We ran r2SCAN on Ti3Zn4Ge3O16 (No. 155) and found that its bulk modulus is 147 GPa. We ran r2SCAN on LiAl7O2N6 (P2/m) and found that its volume is 10.4 Å³ per atom. We ran r2SCAN on Hf14Li7N18(001) surface (No. 12) (slab: large) and found that its adsorption energy of CO by r2SCAN is -0.39 eV. When α-ditantalum carbide(01-13) surface (No. 164) is calculated with r2SCAN, the surface energy is 3.27 J/m².